Q: What does DFT-PBEsol give for the (0001) surface plane of InScO3 (R-3) (19.2 Å film)?
A: The electron affinity χ is 3.3 eV.

Q: What does DFT-PBE give for the (10-10) surface plane of 6H-ZnS (P63mc) (11.1 Å film)?
A: The electron affinity χ is 4.2 eV.
In the lab, ZnS (cubic, F-43m) shows an electron affinity of 3.9 eV (298 K).

Q: What does PBE+D3(BJ) give for a freestanding sheet of BiSbSeTe2 (Pm) (1 layer) (remark: doubtful)?
A: The electron affinity χ is 4.4 eV.

Task: estimate the DFT-r2SCAN result for the (010) surface plane of BiIn2Ag3O6 (C2/m) (10.2 Å film).
Answer: electron affinity χ 3.3 eV